DFT results

monoclinic gallium oxide, Ge_{Ga}–V_{Ga} center, charge -1, spin 1/2, on the Ga site with 4 O at a mean 1.84 Å and the Ga site with 4 O at a mean 1.84 Å, about Cs symmetry, nucleus: Ga with 6 O at 1.91 to 2.12 Å, 2.01 Å from the atom with the most spin by HSE06 (remark: this charge is never the stable one) → e²qQ/h for ⁶⁹Ga 11.5 MHz, quadrupole asymmetry parameter 0.61, Voronoi atomic spin population ρ -0.007 electrons, s contribution to the site's PAW-sphere spin magnetisation -0.005 electrons, p-orbital spin population in the atom's PAW sphere -0.006 electrons, atomic d spin population ρd (PAW sphere) 0.001 electrons
wurtzite gallium nitride, Fe_{Ga}, charge 0, spin 5/2, about C3v symmetry, nucleus: Ga with 4 N at 1.95 to 1.96 Å, 5.18 Å from the atom with the most spin by r2SCAN on HSE06 geometries → e²qQ/h for ⁶⁹Ga 2.08 MHz, Voronoi atomic spin population ρ 0.000 electrons